Computed values

Formula & Case & Method & Remark & Result \\
\hline
clean alpha-Al2O3 (0001) & ordered monolayer of the phosphonic acid C10H6F17O3P (R-PO(OH)2 → RPO3H* + H*, R = 1H,1H,2H,2H-perfluorodecyl, H* on a surface anion), packing density 2.04 molecules/nm², 2 per supercell & rev-vdW-DF2 & this kind of calculation missed its lab check; such changes were mostly too negative; protons moved, so the layer isn't quite the equation's product; includes a rearrangement of the surface & WF shift vs. uncoated substrate (flat-band vacuum-level step) 0.20 eV \\
pristine (111) facet of Cu & ordered monolayer of the alcohol C8H18O (R-OH → RO* + ½ H2, R = octyl), packing density 5.21 molecules/nm², 2 per supercell & BEEF-vdW on rev-vdW-DF2 geometries & this kind of calculation missed its lab check; such changes were mostly too negative & Φ_coated − Φ_uncoated -1.34 eV \\
bare (-111) surface of the monoclinic polymorph of HfO2 & ordered monolayer of the carboxylic acid C7H6O2 (R-COOH → RCOO* + H*, R = phenyl, H* on a surface anion), packing density 4.58 molecules/nm², 2 per supercell & optB88-vdW on rev-vdW-DF2 geometries & this kind of calculation missed its lab check; such changes were mostly too negative & WF shift vs. uncoated substrate (flat-band vacuum-level step) -2.06 eV \\
pristine (110) facet of W & ordered monolayer of the carboxylic acid C3H6O2 (R-COOH → RCOO* + ½ H2, R = ethyl), packing density 4.72 molecules/nm², 1 per supercell & BEEF-vdW on rev-vdW-DF2 geometries & this kind of calculation missed its lab check; such changes were mostly too negative & Φ_coated − Φ_uncoated -2.03 eV \\